DFT-r2SCAN run on tetragonal VNi2Zn (space group P4/mmm, tetragonal), (110)-oriented surface, 5.4 Å film finished: average nearest-neighbor distance = 2.472 Å, film thickness measured between the outermost atomic centers = 3.948 Å, shortest interatomic distance d_min = 2.457 Å